Calculated properties

At the r²SCAN+rVV10 level, an InRh₁₂Sb₁₀Se₁₃(101̄1) slab [P3] shows a surface energy of 1.14 J m-2.
According to r²SCAN, a K₈HfNb₇O₂₄(123̄2) slab [R3m] has a surface energy of 1.03 J m-2.
According to r²SCAN, a magnetoplumbite-type CaAl₁₂O₁₉(101̄3) slab (remark: may be polar) has a surface energy of 2.36 J m-2.
According to r²SCAN+D4, a Nb₃Te₂Br₄(301̄) slab [P1̄] has a surface energy of 0.22 J m-2.